Computed values

ordered Mg0.5Zn0.5PtO3 [R3, rhombohedral] by r2SCAN meta-GGA -> wavenumber of the lowest-lying optical phonon at the Brillouin zone centre (negative if imaginary) 141.1 cm^-1, average high-frequency dielectric constant 8.587, direction-averaged n(0) 2.930
MgPd3 [I4/mmm, tetragonal] by HSE12s -> wavenumber of the lowest-lying optical phonon at the Brillouin zone centre (negative if imaginary) 125.9 cm^-1
CaAlBiO [P63mc] by PET-MAD-S 1.6+D3(BJ) (machine-learned potential) -> wavenumber of the lowest-lying optical phonon at the Brillouin zone centre (negative if imaginary) 46.43 cm^-1, average lattice thermal conductivity at 300 K 4.329 W/(m·K), phonon thermal conductivity perpendicular to the c-axis at 300 K 4.548 W/(m·K), κ_ph ∥ c at 300 K 3.890 W/(m·K), isotropic average of the lattice thermal conductivity tensor at 300 K in the absence of isotopic disorder 4.340 W/(m·K)
AuKRbAs [P2_1/m, monoclinic] by optB88-vdW -> wavenumber of the lowest-lying optical phonon at the Brillouin zone centre (negative if imaginary) 41.88 cm^-1
Ni2Mo [Fd-3m, cubic], using the NbNi2 cell parameters by HSE06 hybrid DFT (remark: doubtful) -> wavenumber of the lowest-lying optical phonon at the Brillouin zone centre (negative if imaginary) 83.66 cm^-1
Ga2AlMo3Sb3 [Fmm2, orthorhombic], biaxially strained by -2.4% in the (100) plane, cell otherwise fixed by DFT (PBEsol) -> wavenumber of the lowest-lying optical phonon at the Brillouin zone centre (negative if imaginary) 107.7 cm^-1
ordered Sc0.625Ga0.375N [Immm, orthorhombic] by DFT (PBEsol) -> wavenumber of the lowest-lying optical phonon at the Brillouin zone centre (negative if imaginary) 70.46 cm^-1
Sc2TiSiC [P4/mmm] by MACE-MPA-0 (machine-learned potential) -> wavenumber of the lowest-lying optical phonon at the Brillouin zone centre (negative if imaginary) 105.0 cm^-1